DFT results

[RPBE ΔSCF on r2SCAN+rVV10 geometries] clean Cu(100) surface, surface Cu atom (bonded to H and 8 Cu, and to Si of the adsorbate; 0.1 Å above the adsorbate-free surface's top heavy atom; one of 3 alike) beside reacted trisilylamine (split into H8NSi3 (on Cu) and H (on Cu)), surface coverage 0.99 nm⁻² (remark: its lab check passed, but had no case like this; other products may be lower): binding energy of the Cu 2p3/2 photoemission line (zero at the Fermi level, calibrated using one measured line) = 933.00 eV, Cu 2p3/2 binding energy shift relative to the substrate peak = 0.19 eV